DFT results

Sb2As2Te3 in Pm (pressurized to 3 GPa) was studied in r2SCAN+D3(BJ), where its longest distance from As to its first shell of neighbours equals 3.115 Å and its change in volume equals -6.541 %.

In8As3Sb5 in C222 (-0.8% uniaxial strain along [100]) was studied in r2SCAN meta-GGA, where its longest distance from As to its first shell of neighbours equals 3.190 Å and its mean transverse strain equals 0.190 %.